When a Ga atom (with a share of the trapped electrons; neighbours O at 1.85, 1.88 and 2.09 Å; nearest metal Ga at 2.52 Å; 1.67 Å from the defect) at an O vacancy holding one H (charge -1; as H on metal; the missing O was bonded to 2 Ga and 1 Zn; nearest metals Ga at 1.2 Å, Ga at 1.7 Å, Zn at 2.7 Å, Ga at 3.5 Å and Zn at 3.6 Å) in amorphous Ga-Zn-O with Ga:Zn = 1:1 is calculated with r2SCAN (remark: not checked against measurements; a learned potential made the glass; metals trap two of the electrons; without the cell's charged background, about 0.2 eV higher per unit of positive charge; with the core hole its sign may differ), the initial-state Ga 1s binding-energy shift (relative to its element's mean in the defect-free film) is 0.44 eV and the initial-state Ga 1s binding-energy shift (relative to the same atom without the defect) is 0.06 eV.
We ran B3LYP-D4/C-PCM on the second transition state in the aqueous cleavage of the Al-As bond of Al(OH)2(H2O)-AsH2 (a cluster model of AlAs) by OH⁻ (3 further explicit waters, etchant at 1 mol/L, hydrolysis; at this point: H transfer) and found that its Al-As distance (bond to the leaving group) is 4.141 Å and its magnitude of the imaginary frequency is 1096 cm-1.
When near-interface V_O, amorphous Al$_2$O$_3$ on 1L MoS$_2$ (2.6 Å into the amorphous Al2O3 from interface 2, at a site bonded to 3 Al) is calculated with HSE06+D3(BJ) (remark: one site in one model; this method missed its lab check), the isotropic Al-27 hyperfine coupling of the atom with the most spin (charge state +1) is 780.5 MHz.
When the first transition state in the aqueous cleavage of the Si-N bond of SiF3-N(CH3)2 (a cluster model of SiCN) by acid hydrolysis with H3O⁺ (3 further explicit waters, etchant at 1 mol/L, associative path; at this point: Si-O forms and H transfer) is calculated with ωB97M-V/SMD//B3LYP-D4, the Si-N Wiberg bond order (bond to the leaving group) is 0.62, the intrinsic atomic orbital charge on the central Si is 2.12 e, the intrinsic atomic orbital charge on the leaving N is -0.56 e and the Si-O Wiberg bond order (forming bond) is 0.04.
When the reaction SiH4(g) + NH2* → NH(SiH3)* + H2(g) (exchange with a surface group; the molecule's Si atom gives one of its own H atoms to the leaving group, and takes the surface's) at a surface Ga atom on otherwise clean (10-10)-oriented GaN surface (a neighbouring N bears H, 1.32 nm² cell) is calculated with RPBE//r²SCAN+rVV10 (remark: not checked against measurements; the reference surface relaxed to a lower form; the surface rearranged as it relaxed), the adsorption energy before reaction (negative if bound) is 0.10 eV.
When the reaction N-SiHCl2* + NH2 → N-SiCl2* + NH3 (hydrogen abstraction by a radical; following N-H* + SiHCl3 → N-SiHCl2* + HCl; the grafted Si is bonded to one NH of the surface) on β-Si$_3$N$_4$(0001) with NH$_2$ at 6.0 × 10¹⁴ cm⁻² and NH at 6.0 × 10¹⁴ cm⁻² (1.50 nm² cell) is calculated with HSE06-D3(BJ)//r²SCAN+rVV10, the calculated gap of the thin slab with its surface states (before the step) is 4.51 eV, the highest occupied level of the slab (before the step, relative to vacuum) is -5.45 eV, the lowest unoccupied level of the slab (before the step, relative to vacuum) is -0.94 eV, the calculated gap of the thin slab with its surface states (at the transition state) is 1.97 eV, the calculated gap of the thin slab with its surface states (after the step, with any gaseous product gone) is 2.57 eV and the highest occupied level of the slab (after the step, with any gaseous product gone, relative to vacuum) is -5.52 eV.
We ran DD-r²SCAN on the H$_\text{i}$–Mg$_\text{Si}$ center in 4H-carborundum (on the quasi-cubic site of Si, net spin 1 μB at charge 0 and 0 μB at charge -1) and found that its transition level above valence band (0/-1) is 0.81 eV and its transition level below conduction band (0/-1) is 2.70 eV.
When an O atom (in O4Ru; bonded to Ru; one of 2 alike) of reacted RuO4 (turned into CH3O4Ru (with CH3 from the slab, on Si)) on (101) surface of α-cristobalite SiO$_2$ with Si-CH$_3$ groups at a coverage of 4.9 nm⁻² (coverage 0.61 per nm²) is calculated with r²SCAN on r²SCAN+rVV10 geometries (remark: other products may be lower; less sure, as electrons probably drifted into a level that the hole pulls down), the Bader charge of O (with the core hole, counting its charge) is -0.43 e and the adsorbate's gain of Bader electrons with the core hole (which overstates the charge transfer) is 0.30.
We ran r²SCAN+rVV10 on the reaction HF(g) → HF(surface, split or whole) on rearranged form of hydroxylated tetragonal SrTiO3(001), SrO-ended, with OH that bridge two Sr and lattice OH, after adsorbing 5.0 HF per nm² (1.21 nm² cell) (remark: not checked against measurements; a rebuilt layer, which a real surface needn't reach) and found that its mean reaction energy (from zero up to this coverage) is -1.71 eV and its mean reaction energy (from 3.3 per nm² up to this coverage) is -1.58 eV.
We ran optB86b-vdW on r²SCAN geometries on Sb migration by the vacancy mechanism in RuSi (Pm-3m) (on Si's site, paired with a vacancy of Si) (remark: the same calculation in r2SCAN missed its lab check) and found that its activation energy of diffusion at a fixed vacancy concentration is 2.06 eV.
When K$_\text{As}$ in α-diarsenic tritelluride (on the 4i site with 3 Te neighbours at a mean 2.67 Å) is calculated with DD-RSH-CAM (remark: a lower state may be missing; a further charge may be stable; this method missed its lab check), the highest stable charge is 0.00 e and the lowest stable charge is -2 e.
When a shorted PbTiO$_3$-based FeCAP (P4mm phase, (001) orientation) with Ir(001) electrodes (16 cation planes thick, ending in TiO2 below and PbO above, fcc Ir strained to fit the film, abrupt single-domain model, polarized away from the top interface, planes counted from the interface that the polarization points away from) is calculated with r²SCAN+rVV10 (remark: not checked against measurements), the density of states at the Fermi level in cation plane 1 is 0.19 per eV per cation, the density of states at the Fermi level in cation plane 2 is 0.059 per eV per cation, the density of states at the Fermi level in cation plane 3 is 0.0066 per eV per cation, the density of states at the Fermi level in cation plane 4 is 0.0021 per eV per cation, the density of states at the Fermi level in cation plane 5 is 0.00030 per eV per cation and the density of states at the Fermi level in cation plane 6 is 0.00013 per eV per cation.
We ran PBEsol on the band of the rock of CH3 bonded to C (mixed with the twist of CH2 bonded to C and Ir; twist of CH2 bonded to C and Zn; the highest in wavenumber of 3 such; 2 modes per cell) at the reacting site before the step ZnEt* → Zn* + Et* (earlier: ZnEt2 dissociates at its bond to Et) on pristine Ir(111) (1.0 nm² cell) (remark: not checked against measurements) and found that its infrared intensity (per cell, field normal to the surface) is 0.0 km/mol.
When a vanadium-for-aluminum substitution in AlN (aluminium nitride) (charge +1, spin 1/2, about Cs symmetry, nucleus: Al with 4 N at 1.88 to 1.93 Å, 3.13 Å from the atom with the most spin, mean of 2 alike) is calculated with HSE06 (remark: sensitive to the k-mesh), the quadrupole coupling eQVzz/h of ²⁷Al is 3.42 MHz, the field-gradient asymmetry η is 0.55, the net spin on the atom (in its Voronoi cell) is 0.004 electrons, the net s spin on the atom (in its PAW sphere) is 0.001 electrons and the net p spin on the atom (in its PAW sphere) is 0.002 electrons.
When SiH3 adsorbed on Si-terminated Mo3Si(110) precovered with 3.7 PF3 per nm² (1.35 nm² cell) is calculated with rev-vdW-DF2, the shortest bond from adsorbate Si to surface Mo is 2.53 Å, the shortest bond from adsorbate Si to surface Si is 2.56 Å, the shortest bond from adsorbate H to surface Mo is 1.78 Å and the longest Si-H bond length within the adsorbate is 1.84 Å.
We ran r2SCAN on an In atom (bonded to 6 O; 3.06 Å from the defect) at interstitial H (charge -1; as H on metal; nearest metals In at 1.8 Å, In at 2.1 Å, In at 2.8 Å, In at 3.1 Å and In at 3.2 Å) in amorphous In-Zn-O with In:Zn = 5:1 (remark: not checked against measurements; a learned potential made the glass; usually not the lowest form at this charge; without the cell's charged background, about 0.2 eV higher per unit of positive charge; with the core hole its sign may differ) and found that its initial-state In 1s binding-energy shift (relative to its element's mean in the defect-free film) is -0.15 eV and its initial-state In 1s binding-energy shift (relative to the same atom without the defect) is -0.30 eV.